First-principles data

compound  symmetry  case  functional  remark  result
ordered YScAl0.5In0.5N3  P2/m  -4.5% equibiaxial strain in (001)  DFT-LDA  doubtful: the gap is so narrow that the bands may be inverted  electron effective mass 0.33 m_e
Hg2SeTe  R3m  -  MS2  -  average volume per atom 31.8 Å3/atom